Simulation summary

formula	symmetry	functional	result
trigonal Tl₃Mg₂VF₉ (thallium magnesium vanadium fluoride)	P3̄m1, no. 164	r2SCAN+U	mean Bader charge (Tl) 0.87 e; mean Bader charge (Mg) 1.80 e; mean Bader charge (V) 1.63 e; mean Bader charge (F) -0.87 e
tetragonal RbFeOsP₂ (rubidium iron osmium phosphide)	I4̄m2, no. 119	r²SCAN	mean Bader charge (Rb) 0.78 e; mean Bader charge (Fe) 0.55 e; mean Bader charge (Os) -0.16 e; mean Bader charge (P) -0.59 e
NbRhCuGa	F-43m	r²SCAN	mean Bader charge (Nb) 1.24 e; mean Bader charge (Rh) -1.16 e; mean Bader charge (Cu) -0.23 e; mean Bader charge (Ga) 0.14 e
orthorhombic intermetallic MnIr₃Ga₂	Cmmm, no. 65	r²SCAN	mean Bader charge (Mn) 0.99 e; mean Bader charge (Ir) -0.91 e; mean Bader charge (Ga) 0.87 e
monoclinic C₁₁H₁₄Cl₃NO₃	P2₁, no. 4	r2SCAN+rVV10	mean Bader charge (C) 0.25 e; mean Bader charge (H) 0.19 e; mean Bader charge (O) -1.24 e; mean Bader charge (N) -1.18 e; mean Bader charge (Cl) -0.19 e
monoclinic AuScSnTe₃ (gold scandium tin telluride)	P2₁/m, no. 11	r2SCAN+rVV10	mean Bader charge (Au) -0.37 e; mean Bader charge (Sc) 1.67 e; mean Bader charge (Sn) 0.77 e; mean Bader charge (Te) -0.69 e
tetragonal LaPt₃B (lanthanum platinum boride)	P4mm, no. 99	r²SCAN	mean Bader charge (La) 1.70 e; mean Bader charge (Pt) -0.67 e; mean Bader charge (B) 0.30 e
tetragonal intermetallic LaMgPd₂Al	P4/nmm, no. 129	r²SCAN	mean Bader charge (La) 1.53 e; mean Bader charge (Mg) 1.39 e; mean Bader charge (Pd) -2.18 e; mean Bader charge (Al) 1.45 e
orthorhombic intermetallic Ti₆TaIr₅	Cmmm, no. 65	r²SCAN	mean Bader charge (Ti) 1.45 e; mean Bader charge (Ta) -0.19 e; mean Bader charge (Ir) -1.70 e
tetragonal intermetallic Ba₂Sr₂Pt	P4/mmm, no. 123	r²SCAN	mean Bader charge (Ba) 0.88 e; mean Bader charge (Sr) 0.12 e; mean Bader charge (Pt) -2.01 e
tetragonal intermetallic PdCuAu	I4mm, no. 107	r²SCAN	mean Bader charge (Pd) -0.12 e; mean Bader charge (Cu) 0.33 e; mean Bader charge (Au) -0.21 e
monoclinic intermetallic Ba₄PdZn	C2/c, no. 15	r²SCAN	mean Bader charge (Ba) 0.80 e; mean Bader charge (Pd) -1.75 e; mean Bader charge (Zn) -1.45 e